First-principles data

According to TM, Al5BP6 (C2/m) has a D(E) averaged from about 0.4 eV below to about 0.4 eV above E_F of 0.190 states/eV per atom.

At the LDA level, Sn5S7 (P-3m1) (+1.6% biaxial strain in the (0001) plane) shows a D(E) averaged from about 0.4 eV below to about 0.4 eV above E_F of 0.367 states/eV per atom and an average in-plane stress (σ_xx + σ_yy)/2 (tensile > 0) of 1.081 GPa.

At the PBEsol level, LuSe2 (Pma2) shows a D(E) averaged from about 0.4 eV below to about 0.4 eV above E_F of 0.113 states/eV per atom.

According to SG4, orthorhombic As2 Cd1 Sn1 (Amm2, no. 38) has a D(E) averaged from about 0.4 eV below to about 0.4 eV above E_F of 0.208 states/eV per atom.

According to r2SCAN, trigonal Ni7 Pt1 Sn8 (P-3m1, no. 164) (-0.75% axial strain in the [1-100] direction) has a D(E) averaged from about 0.4 eV below to about 0.4 eV above E_F of 0.438 states/eV per atom, an E_strained − E_unstrained of 0.316 meV per atom and a uniaxial stress σ (positive in tension) of -0.827 GPa.

According to PBEsol, monoclinic Al3 Cd2 Mg1 Sc6 (C2/m, no. 12) (using the MgCd2Sc6In3 cell parameters) has a D(E) averaged from about 0.4 eV below to about 0.4 eV above E_F of 0.751 states/eV per atom, a G_H of 33.80 GPa, a Young's modulus (Voigt–Reuss–Hill average) of 84.67 GPa, a Voigt-Reuss-Hill Poisson ratio ν_VRH of 0.252, a v_L (polycrystal) of 5.144 km/s and a transverse wave speed c_T in a polycrystalline solid of 2.960 km/s.

According to WC, CsCl-type CoSi (Pm-3m, no. 221) (spins antiparallel between neighbouring (001) planes) has a D(E) averaged from about 0.4 eV below to about 0.4 eV above E_F of 0.668 states/eV per atom and a max. atomic spin moment m_s of 0.000 μ_B.

According to WC, monoclinic Cu1 O1 Tl1 (P21/m, no. 11) has a D(E) averaged from about 0.4 eV below to about 0.4 eV above E_F of 0.191 states/eV per atom.